Calculations on Ir3Pt4Cu (space group P4/mmm) with r2SCAN yield an electronic density of states near the Fermi level (within about 0.2 eV) of 1.273 states/eV per atom, a Voigt–Reuss–Hill shear modulus of 112.7 GPa, a Young's modulus E in the Hill approximation of 298.8 GPa, an elastic tensor component C<sub>11</sub> of 439.4 GPa, an elastic tensor component C<sub>12</sub> of 203.1 GPa and an elastic tensor component C<sub>13</sub> of 231.7 GPa.

Calculations on C26H20N2O4Se4 (space group C2/c) with SCAN+rVV10 yield a m<sub>e</sub>* of 2.25 mₑ.

Calculations on TiCuPt<sub>3</sub>Al (space group Amm2) with revTPSS yield an electronic density of states near the Fermi level (within about 0.2 eV) of 0.590 states/eV per atom.

Calculations on Pd<sub>5</sub>AuGe<sub>3</sub> (space group P6<sub>3</sub>/mcm) (pressurized to 2.5 GPa) with r2SCAN yield a V/N of 15.2 Å³ per atom.

With HSE06, we obtain for K<sub>2</sub>LiScBr<sub>6</sub> (space group I4/m) (biaxial ε<sub>∥</sub> = +0.75%, (001) plane) a theoretical electronic band gap of 4.55 eV.

Calculations on Ba2SnTiO6 (space group Fm-3m) with HSE06 yield a theoretical E<sub>g</sub> (direct) of 4.500 eV.

With PBEsol+DMFT, we obtain for Fe6NO (space group R-3) a highest long-lived on-site d-electron moment in the paramagnetic (PM) phase of 2.202 μ_B and an instantaneous d-shell moment (maximum over sites) of 2.624 μ_B.

Calculations on NiCo<sub>4</sub> (space group I4/mmm) with r2SCAN yield a V/N of 10.8 Å³ per atom.